{"formula": "Ti2CN", "sg": "I4_1/amd", "case": "vacancy-mediated migration of Mn, atomically ordered alloy, impurity substituting for titanium and paired with a vacant titanium site", "xc": "r²SCAN", "remark": "this method missed its lab check", "Q at fixed vacancy concentration [eV]": 3.90}
{"formula": "dimolybdenum carbide", "sg": "Pbcn", "case": "vacancy-mediated migration of Hf, on the Mo site, paired with a V_Mo, axes a < c < b", "xc": "RPBE on r2SCAN geometries", "remark": "the same calculation in r2SCAN missed its lab check", "Q at fixed vacancy concentration [eV]": 2.56}
{"formula": "trinickel silicide", "sg": "Pm-3m", "case": "vacancy-mediated migration of Pt, substitutional on the Ni site, paired with V_Ni", "xc": "PBEsol on r2SCAN geometries", "remark": "the same calculation in r2SCAN missed its lab check; an upper bound", "Q at fixed vacancy concentration [eV]": 1.06}
{"formula": "Al3Ru2", "sg": "I4/mmm", "case": "vacancy-mediated migration of Be, substitutional on the Ru site, paired with V_Ru", "xc": "RPBE on r2SCAN geometries", "remark": "the same calculation in r2SCAN missed its lab check", "Q at fixed vacancy concentration [eV]": 2.50}